{"formula": "a-InGaZnO4 (cooling rate 3 K/ps)", "case": "O atom (bonded to 1 In, 2 Ga and 1 Zn; 3.12 Å from the defect) at an O vacancy (charge +2; the missing O was bonded to 3 In; nearest metals In at 2.3 Å, In at 2.6 Å, In at 2.7 Å, Ga at 2.8 Å and Ga at 3.1 Å)", "xc": "r²SCAN", "remark": "such values missed their lab check; a learned potential made the glass", "nuclear quadrupole coupling constant C_Q of ¹⁷O [MHz]": 3.18, "asymmetry parameter η of the electric field gradient tensor": 0.64}
{"formula": "a-SiO2 with a surface OH coverage of 4.1 per nm²", "case": "tetrakis(dimethylamido)hafnium adsorbed on a full inhibitor layer of benzotriazole (bound by benzotriazole + OH* → C6H4N3* + H2O; 2.1 per nm²), less one molecule per cell,, 1.45 nm² cell, gas at 10 Pa", "xc": "transition-state theory on optB88-vdW//r²SCAN+rVV10", "remark": "not checked against measurements; one patch of a glass that a learned potential made; the reference layer relaxed to a lower form; the slab has a lower form; with estimated vibrations", "log10 θ_mol,eq (fractional, non-reactive) at 250 °C": -6.2}